1. RbLiTe [P4/nmm]: DFT-r2SCAN ρ 3.74 g/cm³, energy above the convex hull of competing phases -54 meV per atom, cohesive energy E_c 2.79 eV/atom
2. tetragonal SnTa8 [I4/mmm]: DFT-PBEsol ρ 16.01 g/cm³, energy above the convex hull of competing phases 49 meV per atom, electronic density of states at the Fermi level N(E_F) 1.01 per eV per atom